DFT (PBEsol) predicts that SrPdP (space group P-6m2) has a room-temperature resistivity of 22.0 micro-ohm cm.
DFT (PBEsol) predicts that YScCSe (space group P63mc) (remark: doubtful) has a room-temperature resistivity of 98.7 micro-ohm cm.
DFT (PBEsol) gives VTiRh6 (space group P4/mmm) a room-temperature resistivity of 9.8 micro-ohm cm.
DFT (r2SCAN) gives TiZrSi (space group P-62m) a room-temperature resistivity of 36.2 micro-ohm cm.